Computed values

Compound; System; Method; Remark; ¹⁷O quadrupole coupling C_Q (eQV_zz/h) [MHz]
InGaZnO₄ in the amorphous state; "O atom (bonded to 3 In and 1 Ga; 3.35 Å from the defect) at an O vacancy holding two H (charge +2; as one H on metal and a hydroxyl; the missing O was bonded to 3 In and 1 Ga; nearest metals In at 2.1 Å, In at 2.2 Å, Ga at 2.3 Å, In at 2.4 Å and Ga at 3.4 Å)"; HSE06 on r2SCAN geometries; "such values missed their lab check; a learned potential made the glass"; -2.19